Within DFT-r2SCAN, MnFeCoNi (#216) is found to have a compression modulus of 170 GPa. Within DFT-r2SCAN, TaSn2 (#70) is found to have a compression modulus of 112 GPa. Sr5Ge3 (#140) was studied in r2SCAN+rVV10, where its compression modulus equals 33 GPa. Within r2SCAN+rVV10, zinc-blende AlAs (#216) is found to have a compression modulus of 77 GPa. When it is measured, the bulk modulus is 77 GPa (zincblende).